Computed values

[r²SCAN+rVV10] GaEt3 adsorbed on α-cristobalite SiO2(101) with 2.4 OSiMe3 and 2.4 OH per nm², molecularly adsorbed at 0.61 per nm² (remark: distant slab atoms move, so it may depend on the cell's size; one of several forms of this termination): shortest non-bonded adsorbate Ga to surface H distance = 2.39 Å, largest Δd(Ga-C) on adsorption = 0.015 Å